| Crystal | Symmetry | Case | Method | Remark | Result |
|---|---|---|---|---|---|
| 4H-SiC | P63mc | P on Si's site next to interstitial O, 4H polytype, charge +1, on the Si site with 4 C at 1.88 to 1.89 Å and the C site with 4 Si at 1.88 to 1.90 Å | DFT (r2SCAN) | such values missed their lab check | Si 2p XPS binding energy shift from the pristine host (initial-state approximation, one atom 3.5 Å away from the defect center) 0.35 eV; C 1s XPS binding energy shift from the pristine host (initial-state approximation, one atom 3.6 Å away from the defect center) 0.36 eV; C 1s XPS binding energy shift from the pristine host (initial-state approximation, one atom 3.7 Å away from the defect center) 0.41 eV; Si 2p XPS binding energy shift from the pristine host (initial-state approximation, one atom 3.9 Å away from the defect center) 0.53 eV; Si 2p XPS binding energy shift from the pristine host (initial-state approximation, one atom 4.2 Å away from the defect center) 0.32 eV |
| diamond cubic silicon | Fd-3m, cubic | Al_i, charge +1 | DFT (r2SCAN) | such values missed their lab check; one k-point can split like atoms by about 0.3 eV; the frozen core may make Si's shifts 10 to 20% too large | initial-state Si 2p core-level binding-energy shift relative to the perfect crystal, averaged over 4 atoms 2.5 Å from the defect center 0.75 eV; initial-state Si 2p core-level binding-energy shift relative to the perfect crystal, averaged over 6 atoms 2.8 Å from the defect center 0.64 eV; initial-state Si 2p core-level binding-energy shift relative to the perfect crystal, averaged over 5 atoms 4.5 Å from the defect center 0.31 eV |
| β-Si3N4 | P63/m | B on Si's site next to Ge on Si's site, charge -1 | DFT (r2SCAN) | such values missed their lab check | initial-state Si 2p core-level binding-energy shift relative to the perfect crystal, averaged over 2 atoms 3.2 Å from the defect center -0.62 eV; initial-state Si 2p core-level binding-energy shift relative to the perfect crystal, averaged over 2 atoms 3.3 Å from the defect center -0.52 eV; N 1s XPS binding energy shift from the pristine host (initial-state approximation, one atom 3.6 Å away from the defect center) -0.66 eV; initial-state Si 2p core-level binding-energy shift relative to the perfect crystal, averaged over 2 atoms 4.2 Å from the defect center -0.64 eV |
| alpha-quartz silica | - | O_i-As_Si complex, charge +1 | DFT (r2SCAN) | such values missed their lab check; the frozen core may make Si's shifts 10 to 20% too large | Si 2p XPS binding energy shift from the pristine host (initial-state approximation, one atom 3.0 Å away from the defect center) 0.94 eV; Si 2p XPS binding energy shift from the pristine host (initial-state approximation, one atom 3.2 Å away from the defect center) 1.19 eV; Si 2p XPS binding energy shift from the pristine host (initial-state approximation, one atom 3.3 Å away from the defect center) 1.27 eV; Si 2p XPS binding energy shift from the pristine host (initial-state approximation, one atom 3.5 Å away from the defect center) 1.28 eV |